Compound  Symmetry  Case  Functional  Result
tetragonal Hf₄CoNi  I422, no. 97  NSP calculation  r2SCAN  shear modulus 20 GPa; Young's modulus 58 GPa
LuZr2Co  Cmcm  -  PBEsol  magnetic moment 0.00 μB/atom